[HSE06 on r²SCAN geometries] InGaZnO4 (amorphous, quench rate = 3 K/ps), O atom (bonded to 1 In, 1 Ga and 1 Zn; 3.20 Å from the defect) at interstitial H (charge -1; as a hydroxyl; nearest metals In at 2.3 Å, Ga at 2.5 Å, In at 2.5 Å, Ga at 2.8 Å and Zn at 3.0 Å) (remark: such values missed their lab check; a learned potential made the glass; metals trap two of the electrons, and in HSE06 such forms are almost never as stable as charge +1): C_Q (e²qQ/h) of ¹⁷O = 5.80 MHz
[r²SCAN+rVV10] Ru(EtCp)2 adsorbed on α-cristobalite SiO2(101) with 2.4 OSiMe3 and 2.4 OH per nm², molecularly adsorbed at 0.61 per nm² (remark: one of several forms of this termination): shortest nonbonded distance from H of the adsorbed species to O of the substrate surface = 2.32 Å
[transition-state theory on rev-vdW-DF2//r²SCAN+rVV10] bare Ru(0001), reaction Ru(EtCp)2 → C14H17Ru* + H* (dissociative adsorption), 1.01 nm² cell (remark: r2SCAN+rVV10 missed its lab check on barriers; crowded by its periodic images): log10 k (s⁻¹) for barrier crossing from the adsorbed state, 100 °C = 2.7, log10 k (s⁻¹) for barrier crossing from the adsorbed state, 200 °C = 4.8, log10 k (s⁻¹) for barrier crossing from the adsorbed state, 300 °C = 6.2, log10 k (s⁻¹) for barrier crossing from the adsorbed state, 400 °C = 7.2
[transition-state theory on optB88-vdW//r²SCAN+rVV10] amorphous HfO2 with 6.7 OH per nm², methoxo(methyl)bis(methylcyclopentadienyl)hafnium adsorbed on a full inhibitor layer of acetylacetone (enol) (bound by Hacac + OH* → C5H7O2* + H2O; 3.3 per nm²), 1.19 nm² cell, gas at 10 Pa (remark: not checked against measurements; one patch of a glass that a learned potential made; with estimated vibrations): common logarithm of the fraction of sites occupied by the intact molecule at equilibrium at 250 °C, disregarding reactions = -6.1